First-principles data

r2SCAN+rVV10 run on Ca4In2O (I41/amd), neutral Ca vacancy finished: total magnetic moment difference (cell with one vacancy minus perfect cell) = 0.00 Bohr magnetons
r2SCAN+rVV10 run on Sr2SiTe2S2 (P21/m) finished: rigidity modulus = 21 GPa, Young modulus = 52 GPa
a hydrogen-like model (on r2SCAN's band mass) run on ordered Cu2Hg0.6Zn0.4SnS4 (C2), interstitial magnesium atom (remark: a hydrogen-like estimate) finished: EC − ED = 0.01 eV, trap depth of the deepest defect level, relative to the nearest band edge = 0.03 eV
r2SCAN meta-GGA run on Hf3V2Ge3 (P63/mcm), (0001) surface finished: non-dissociative NH3 adsorption energy with the r2SCAN functional = -1.03 eV